Calculated properties

Task: estimate the optB88-vdW//rev-vdW-DF2 result for the reaction Ti(NH)I2* → TiNI2* + H* on N/Ti-terminated TiN(100) (remark: the same calculation in rev-vdW-DF2 missed its lab check).
Answer: activation energy from the adsorbed reactant 1.29 eV

Task: estimate the rev-vdW-DF2 result for SiH3OC(CH3)(CHC(CH3)(O)) adsorption on Co/Si-terminated CoSi(100) (remark: this method missed its lab check; a lower, chelated state may have been missed).
Answer: ΔE_ads (negative for stable adsorption) -2.90 eV and E_form using CH4, H2O, SiH4 and H2 gases as references 2.24 eV